DFT results

| compound | system | theory | remark | net charge on the attacked La by Bader partitioning [e] | Bader charge on the leaving O atom [e] | q$_{Bader}$(O of the molecule) [e] | q$_{Bader}$(transferred H) [e] |
|---|---|---|---|---|---|---|---|
| amorphous La2O3 | reaction La-O + CH3OH → La-OCH3 + H-O of one molecule with one La-O bond, at one 2.41 Å bond picked as typical, with the attacked La bonded to 6 O, and the leaving O to 4 La at angles of 95°, 98° and 110° to the bond, in the product | r2SCAN+rVV10 | a learned potential made the glass; other bonds change too; the molecule falls apart with no barrier; the attacked bond doesn't fully break; the search may have missed a lower form | 2.08 | -1.40 | -1.25 | 0.61 |